Computed values

1. monoclinic ZrO2 (P21/c), F on O's site next to interstitial F, charge -1, spin 1/2, on the O site with 3 Zr at a mean 2.09 Å, about C1 symmetry, nucleus: Zr with 6 O at 2.03 to 2.30 Å and 1 F at 2.34 Å, 3.42 Å from the atom with the most spin: r2SCAN on HSE06 geometries (remark: hardly checked against measurements for such a metal; much of the isotropic part may be the PAW potential's error; the isotropic part is numerically unsure by about 3 MHz; the orbital term is left out, and may be large; the isotropic part lacks core polarization; in a test radical the isotropic part was over 25% off the all-electron value) isotropic ⁹¹Zr HFCC 8.77 MHz